With PET-OMAD-S (machine-learned potential), we obtain for CsCl-type CsBr in Pm-3m (-1.6% biaxial strain in the (110) plane) a strain energy per atom of 1.987 meV per atom and an average in-plane stress (σ_xx + σ_yy)/2 (tensile > 0) of -0.545 GPa.
Calculations on Al2MoTi3 in Cmmm, #65 (+3% isotropic strain within the (100) plane) with PET-MAD-S 1.6 (machine-learned potential) yield a strain energy per atom of 20.12 meV per atom and an average in-plane stress (σ_xx + σ_yy)/2 (tensile > 0) of 6.348 GPa.
With DFT (PBEsol), we obtain for VNb2Ta3As3P3 in C2, #5 (+4.5% strain along [001], no Poisson relaxation) a strain energy per atom of 35.77 meV per atom and a uniaxial stress (tension positive) of 15.11 GPa.
Calculations on C4H8N2O4 in C2/m, #12 ([100]–[010] shear strain: +2.4%) with r2SCAN+D3(BJ) yield a strain energy per atom of 0.186 meV per atom and a shear stress σ_s of 0.262 GPa.
With MACE-MPA-0 (machine-learned potential), we obtain for 2H-CuScO2 in P6_3/mmc, #194 (+1.5% strain along [0001], no Poisson relaxation) a strain energy per atom of 2.967 meV per atom and a uniaxial stress (tension positive) of 4.714 GPa.
Calculations on FeRu2LaO6 in R3, #146 (-1.2% isotropic strain within the (0001) plane) with DFT (PBEsol) (remark: doubtful) yield a strain energy per atom of 2.280 meV per atom and an average in-plane stress (σ_xx + σ_yy)/2 (tensile > 0) of -2.594 GPa.
With DFT (r2SCAN), we obtain for M-Nb2O5 (uniaxial strain ∥ [110]: -1%) a strain energy per atom of 1.303 meV per atom and a uniaxial stress (tension positive) of -2.987 GPa.
With PET-OMAD-S (machine-learned potential), we obtain for D019 Ir3Mo (uniaxial strain ∥ [1-100]: +1.5%) a strain energy per atom of 4.689 meV per atom and a uniaxial stress (tension positive) of 6.781 GPa.
Calculations on Ca3Mg2Au2P4 in P-3m1 (+2.4% shear strain between [0001] and [1-100]) with PET-OMAD-S (machine-learned potential) yield a strain energy per atom of 1.388 meV per atom and a shear stress σ_s of 0.906 GPa.
With DFT (r2SCAN), we obtain for VGaO4 in Cmcm, #63 (uniaxial strain ∥ [100]: -1.5%) a strain energy per atom of 1.804 meV per atom and a uniaxial stress (tension positive) of -3.253 GPa.
Calculations on BiTh in R-3m, #166 (uniaxial strain ∥ [0001]: +2%) with DFT (PBEsol) (remark: doubtful) yield a strain energy per atom of 2.759 meV per atom.
Calculations on Cs2UO2Cl4 in C2/m (+4.5% biaxial strain in the (010) plane) with DFT (r2SCAN) yield a strain energy per atom of 8.871 meV per atom and an average in-plane stress (σ_xx + σ_yy)/2 (tensile > 0) of 0.987 GPa.